{"compound": "WLi2O4", "space_group": "R-3", "method": "PBE0", "theoretical bandgap [eV]": 7.56, "lab value": "optical gap 3.5 eV (indirect allowed Tauc fit, UV-Vis Kubelka-Munk Tauc plot)"}
{"compound": "SrRaBr4", "space_group": "R-3m", "system": "neutral native Ra interstitial (Ra_i), pure-element reservoirs, 24-atom supercell", "method": "PBEsol", "defect formation enthalpy ΔHf [eV]": 1.75}
{"compound": "Ni9InSn2", "space_group": "P4/mmm", "system": "neutral Sn vacancy, 48-atom cell", "method": "SOGGA", "DOS near EF (about ±0.4 eV) [states/eV per atom]": 1.143, "DOS spin polarization near EF [%]": -21.88, "net spin magnetic moment per cell [μ_B]": 6.273, "maximum local spin moment [μ_B]": 0.342}
{"compound": "ZnZr5", "space_group": "P4/mmm", "system": "In on the Zn site (InZn), with 25% indium", "method": "optB86b-vdW", "DOS near EF (about ±0.4 eV) [states/eV per atom]": 1.208}
{"compound": "AgSbO3", "space_group": "C2/m", "system": "neutral O vacancy (VO) (site 2 of 2), cell size N_atoms = 30", "method": "r2SCAN", "average outward displacement of the defect's nearest neighbors [Å]": -0.014, "largest displacement magnitude among host-lattice atoms [Å]": 1.147}
{"compound": "Sr3Ga3Ge2TaO14", "space_group": "P321", "system": "Sn on the Ga site (SnGa), site fraction 1/6", "method": "MACE-MPA-0+D3(BJ) (machine-learned potential)", "substitutional energy [eV]": 1.15}
{"compound": "Cu4YAs2(100) slab", "space_group": "P42/mnm", "system": "11.0 Å thick film", "method": "SevenNet-0 (machine-learned potential)", "γ_surf [J/m²]": 0.95}
{"compound": "Al2ZnW(100) slab", "space_group": "I-4m2", "system": "3.7 Å thick film", "method": "PET-MAD-S 1.6 (machine-learned potential)", "γ_surf [J/m²]": 2.26}
{"compound": "In2Te", "system": "(110)-oriented film, ≈12 Å thick, In → Au substitution at the outermost In sites", "method": "r2SCAN", "workfunction [eV]": 4.33}
{"compound": "HfAs", "space_group": "Cmcm", "system": "(110) surface, 10.0 Å film", "method": "r²SCAN+SOC", "DOS near EF (about ±0.2 eV) [states/eV per atom]": 0.477}
{"compound": "Mn2Sc2CSi2(100) slab", "space_group": "I4/mmm", "system": "9.4 Å thick film", "method": "HSE06", "DOS near EF (about ±0.2 eV) [states/eV per atom]": 0.296, "DOS spin polarization near EF [%]": 26.36, "maximum local spin moment [μ_B]": 3.342}
{"compound": "Cu4Ni4Pt(100) slab", "space_group": "I4/mmm", "system": "11.4 Å thick film", "method": "PBEsol", "average nearest-neighbor distance ⟨dNN⟩ [Å]": 2.458, "separation of the film's two opposite outermost atomic planes [Å]": 9.960, "minimum nearest-neighbour distance [Å]": 2.443}
{"compound": "GaTi2N", "space_group": "P63/mmc", "system": "Bi on the Ti site (BiTi), site fraction 1/16", "method": "r²SCAN+SOC", "substitutional energy [eV]": 5.76}
{"compound": "Ga6RhLa", "space_group": "P4/mmm", "system": "neutral Rh vacancy (VRh), cell size N_atoms = 32", "method": "HSE12s", "DOS near EF (about ±0.4 eV) [states/eV per atom]": 0.271}
{"compound": "RuW4Ta5(110) slab", "space_group": "P4/mmm", "system": "9.0 Å thick film", "method": "r2SCAN", "average nearest-neighbor distance ⟨dNN⟩ [Å]": 2.704, "separation of the film's two opposite outermost atomic planes [Å]": 6.779, "minimum nearest-neighbour distance [Å]": 2.565}
{"compound": "AuPtTi(001) slab", "space_group": "P4/nmm", "system": "8.5 Å thick film", "method": "HSE06", "DOS near EF (about ±0.2 eV) [states/eV per atom]": 0.771}